Computed values

Formula & System & Theory & Remark & Result \\
\hline
the reaction CH3CH2I* → C2H5* + I* on Ru(0001) precovered with 1.3 PhEt per nm² & 1.59 nm² cell, PhEt: ethylbenzene & harmonic transition-state theory on r²SCAN+rVV10//rev-vdW-DF2 & the same calculation in rev-vdW-DF2 missed its lab check on clean surfaces' barriers; any barrier to entering the layer is left out & common logarithm of the reaction probability per surface collision from the gas phase at 300 °C, layer blocking not included 0.0 \\
MoCl5(ads) → MoCl4(ads) + Cl(ads) on Mo(321) at a Si precoverage of 5.4 nm⁻² & supercell area of 1.11 nm² & harmonic transition-state theory on rev-vdW-DF2 & this method missed its lab check on clean surfaces' barriers; may be too fast, as any rise to the separated fragments isn't counted & log10 of the reactive sticking probability at 300 °C 0.0 \\